rigid-ion Morse (force field) run on monoclinic Ca2Zr3O8 (space group C2/m) finished: VRH shear modulus G = 43.27 GPa, modulus of elasticity (Hill average) = 115.5 GPa, VRH Poisson's ratio = 0.334, polycrystalline longitudinal elastic wave velocity vl = 6.432 km s⁻¹, shear sound speed (polycrystalline) = 3.209 km s⁻¹, θD from elastic constants = 438.1 K
PET-OMat-S (machine-learned potential) run on rhombohedral Cu2YBiO6 (space group R3) finished: VRH shear modulus G = 49.66 GPa, modulus of elasticity (Hill average) = 130.6 GPa, elastic tensor component C11 = 219.6 GPa, elastic tensor component C12 = 126.3 GPa, elastic tensor component C13 = 68.16 GPa, elastic tensor component C33 = 143.1 GPa